DFT results

Q: What does BEEF-vdW give for LiSc2BiO6 (R3)?
A: The stiffness matrix element C44 is 51.34 GPa, the polycrystalline Poisson's ratio ν (Hill average) is 0.280, the longitudinal wave velocity of the polycrystalline aggregate is 5.821 km s⁻¹, the polycrystalline shear wave velocity is 3.218 km s⁻¹ and the θ_D from elastic constants is 458.8 K.

Task: estimate the MACE-MPA-0 (machine-learned potential) result for rhombohedral SnAl3Sr2 (R-3m).
Answer: stiffness matrix element C44 29.79 GPa, polycrystalline Poisson's ratio ν (Hill average) 0.235, longitudinal wave velocity of the polycrystalline aggregate 4.467 km s⁻¹, polycrystalline shear wave velocity 2.631 km s⁻¹ and θ_D from elastic constants 297.0 K

Q: What does SevenNet-l3i5 (machine-learned potential) give for tetragonal CuCo2Ta (P4/mmm)?
A: The stiffness matrix element C44 is 92.83 GPa, the polycrystalline Poisson's ratio ν (Hill average) is 0.357, the longitudinal wave velocity of the polycrystalline aggregate is 5.043 km s⁻¹, the polycrystalline shear wave velocity is 2.376 km s⁻¹ and the θ_D from elastic constants is 343.4 K.

Task: estimate the PET-OMat-S (machine-learned potential) result for Pd4AuGaP (P4/mmm).
Answer: stiffness matrix element C44 44.73 GPa, polycrystalline Poisson's ratio ν (Hill average) 0.352, longitudinal wave velocity of the polycrystalline aggregate 4.437 km s⁻¹, polycrystalline shear wave velocity 2.122 km s⁻¹ and θ_D from elastic constants 284.4 K

Task: estimate the PET-MAD-S 1.6 (machine-learned potential) result for trigonal Zn2HgSeTe2 (P3m1).
Answer: stiffness matrix element C44 18.23 GPa, polycrystalline Poisson's ratio ν (Hill average) 0.319, longitudinal wave velocity of the polycrystalline aggregate 3.334 km s⁻¹, polycrystalline shear wave velocity 1.719 km s⁻¹ and θ_D from elastic constants 187.1 K

Q: What does r²SCAN give for cubic PtLaSb (F-43m)?
A: The stiffness matrix element C44 is 17.53 GPa, the polycrystalline Poisson's ratio ν (Hill average) is 0.364, the longitudinal wave velocity of the polycrystalline aggregate is 3.688 km s⁻¹, the polycrystalline shear wave velocity is 1.706 km s⁻¹ and the θ_D from elastic constants is 191.6 K.

Task: estimate the GGA-PBEsol result for cubic AgY2Ga (Fm-3m).
Answer: stiffness matrix element C44 41.77 GPa, polycrystalline Poisson's ratio ν (Hill average) 0.305, longitudinal wave velocity of the polycrystalline aggregate 4.273 km s⁻¹, polycrystalline shear wave velocity 2.263 km s⁻¹ and θ_D from elastic constants 266.1 K

Task: estimate the MACE-MPA-0 (machine-learned potential) result for tetragonal NiReNb10 (I4/mmm).
Answer: stiffness matrix element C44 23.69 GPa, polycrystalline Poisson's ratio ν (Hill average) 0.411, longitudinal wave velocity of the polycrystalline aggregate 5.195 km s⁻¹, polycrystalline shear wave velocity 2.014 km s⁻¹ and θ_D from elastic constants 262.8 K